DFT results

According to r2SCAN ΔSCF, a vacancy on the beryllium sublattice in bromellite (BeO) (charge -2, atom: Be with 4 O at 1.55 to 1.69 Å, 2.6 Å from the defect) (remark: such values missed their lab check, which had only other elements; functionals differ on Be's initial-state shifts) has an initial-state Be 1s binding-energy shift with respect to the pristine crystal of -1.59 eV and a screening contribution to the Be 1s binding-energy shift with respect to the pristine crystal of 0.00 eV.